Computed values

Crystal & Case & Functional & Remark & Gallium 2p core-level binding energy minus its mean value in the film without defects [eV] \\
\hline
a-InGaZnO₄ (low density, 5.24 g/cc) & Ga atom (with a share of the trapped electrons; neighbours O at 1.90, 1.92 and 1.95 Å; nearest metal Zn at 2.55 Å; 1.58 Å from the defect) at an O vacancy (charge 0; the missing O was bonded to 1 Ga and 2 Zn; nearest metals Ga at 1.6 Å, Zn at 1.7 Å, Zn at 2.1 Å, Zn at 2.9 Å and Ga at 3.0 Å) & r²SCAN ΔSCF & not checked against measurements; a learned potential made the glass; includes a lasting rearrangement of the glass & -0.62 \\